Computed values

| Formula | Space group | Theory | Incompressibility [GPa] |
|---|---|---|---|
| BaGa₂O₄ | C2 | r²SCAN | 56 |
| In2Te5 | C2/m | r²SCAN+rVV10 | 20 |
| BaMnP₂Se₈ | P3̄ | r²SCAN+rVV10 | 35 |
| Sr2TbRuO6 | P21/c | r²SCAN | 150 |
| Ca₂IrPdSn₄ | Amm2 | r²SCAN | 72 |
| Ca2Rh2Al | C2/c | r²SCAN | 78 |
| Pd5Bi2 | C2/m | r²SCAN | 125 |
| Sc₄Zr₃O₁₂ | P1 | r²SCAN | 193 |